{"formula": "YSeF", "sg": "I4/m", "xc": "r2SCAN meta-GGA", "calculated min. direct gap [eV]": 2.78}
{"formula": "Sr2InBSe5", "sg": "Pmc21", "xc": "r2SCAN meta-GGA", "volumetric mass density [g/cm³]": 4.59, "energy above the convex hull of competing phases [meV/atom]": 45, "energy of cohesion [eV atom⁻¹]": 4.03}
{"formula": "Ga1 Sc1", "sg": "Pm-3m, #221", "xc": "r2SCAN meta-GGA", "shear modulus of elasticity [GPa]": 36, "tensile modulus [GPa]": 94}
{"formula": "Hf2 Mn3 Si1", "sg": "P63/mmc, #194", "xc": "r2SCAN meta-GGA", "net spin moment [μB/atom]": 0.24}